Calculated properties

r2SCAN+rVV10 predicts that Ba3CaLa2Te6 (space group C2/m) has a theoretical band gap with SOC of 0.00 eV.
r2SCAN gives AgIn3Sn2S8 (space group R3m) a theoretical band gap with SOC of 0.00 eV.